* Fe(SO4)2 in #146: r2SCAN+U energy separation between the spin-up and spin-down valence band maxima 0.20 eV, opposite-spin conduction band edge above the CBM 2.12 eV
* LuTa3O9 (lutetium tantalum oxide) in #62: r2SCAN shifted to the HSE06 gap energy at which direct absorption first reaches 1 per micrometre 4.74 eV, theoretical optical absorption onset relative to E_g 0.46 eV, energy at which direct absorption first reaches 10 per micrometre 5.13 eV, direct absorption coefficient at 589 nm 0.00 per μm, ideal PCE at 0.5 μm absorber thickness (direct transitions only) 0.0 %
* intermetallic Pd12CuBi3 in #123: r2SCAN PDOS(E_F) of palladium 4d orbitals per eV per atom of Pd 0.44, PDOS(E_F) of copper 3d orbitals per eV per atom of Cu 0.19, PDOS(E_F) of bismuth 6s orbitals per eV per atom of Bi 0.027, PDOS(E_F) of bismuth 6p orbitals per eV per atom of Bi 0.23
* Na2Sm2Ti3O10 in I4/mmm: r2SCAN V/N 12.1 Å^3/atom
* C24H22N4O6 in P-1: r2SCAN+rVV10 hole effective mass at 10° from the c axis 11 m_e, m_h at 9° to the (100) plane normal 28 m_e
* LaCo4Si4 (lanthanum cobalt silicide) in #87: r2SCAN mean atoms-in-molecules (AIM) basin volume for La 21.4 Å³, mean atoms-in-molecules (AIM) basin volume for Co 12.7 Å³, mean atoms-in-molecules (AIM) basin volume for Si 14.0 Å³
* Ca2MnVO6 (calcium manganese vanadium oxide) in #2: r2SCAN+U mean atoms-in-molecules (AIM) basin volume for Ca 11.1 Å³, mean atoms-in-molecules (AIM) basin volume for Mn 7.6 Å³, mean atoms-in-molecules (AIM) basin volume for V 6.1 Å³, mean atoms-in-molecules (AIM) basin volume for O 12.1 Å³
* Ti3TaMn8 in P3m1: r2SCAN ρ × λ (worst axis) 65.0 ×10⁻¹⁶ Ω m²